First-principles data

According to PBEsol ΔSCF on r²SCAN+rVV10 geometries, a surface Co atom (bonded to 9 Co, and to O of the adsorbate; 0.1 Å above the adsorbate-free surface's top heavy atom) beside reacted WOCl4 (split into Cl3OW (on Co) and Cl (on Co)) on bare (0001)-oriented cobalt surface (coverage 1.19 per nm²) (remark: its lab check passed, but had no case like this; other products may be lower; about the mean of a spin-split line) has a Co 2p3/2 binding energy shift relative to the substrate peak of -0.10 eV.